According to r2SCAN+U, KFeCr2O8 (C2/m, no. 12) has a formation energy from the elements of -1.8 eV atom⁻¹.

At the phonons alone in r2SCAN, at 300 K level, Ni3Si4 (R-3m, no. 166) shows an electron λ_mfp (300 K, r2SCAN) of 8.9 nm.

At the DFT (r2SCAN) level, Sc2Cu5Ga3 (130) (Cmc21, no. 36) shows a surface formation energy of 1.6 J/m².

At the Boltzmann equation in r2SCAN, with Ca's mass set to 87.6 level, CaMg14ZnO16 (I4/mmm, no. 139) (temperature: 300, grain: 20, mass of: Ca, mass: 87.6) shows a r2SCAN BTE 4ph share of heat-carrying phonon scattering at T = 300 K with mass substitution on one element of 6.6 %, a phonon MFP at 50% κL accumulation at 300 K from the r2SCAN BTE with the atomic mass of one element modified of 147.0 nm, a r2SCAN phonon thermal conductivity in the a direction at 300 K from Boltzmann transport theory with one element's mass artificially altered of 16.12 W/m·K, a b-direction κph at 300 K from the Peierls–Boltzmann equation at the r²SCAN level, with one element assigned a different atomic mass of 16.12 W/m·K, a c-axis lattice thermal conductivity at 300 K from the Boltzmann transport equation in r2SCAN with the atomic mass of one element altered of 16.50 W/m·K and an average lattice thermal conductivity at 300 K for a grain size of 20 nm (BTE, r2SCAN, atomic mass of one element modified) of 5.06 W/m·K.

At the r2SCAN+rVV10 level, CaNiIn2 (Cmcm, no. 63) shows a cell volume per atom of 21 Å³ per atom.

At the Boltzmann equation in r2SCAN level, Y2SiTe (I41/amd) (temperature: 300) (remark: without scattering by electrons; metallic, and in good metals electrons carry most of the heat; the lattice part leaves out scattering by electrons, so may be too high) shows an orientationally averaged κ_lat at 300 K from r2SCAN of 11.5 W/m·K, a lattice thermal conductivity along the least conductive direction at 300 K (BTE, r2SCAN) of 8.80 W/m·K and a ratio of maximum to minimum directional lattice thermal conductivity at 300 K from the Boltzmann transport equation with the r2SCAN functional of 1.46.

At the r2SCAN, from the optical spectrum level, ThMg (P4/nmm, no. 129) shows a free-carrier plasma frequency ωp of 4.13 eV.

According to r2SCAN+rVV10, KDy(CO3)2 (C2/c, no. 15) has a ρ of 4.20 g/cc and an energy relative to the most stable decomposition products of -52 meV/atom.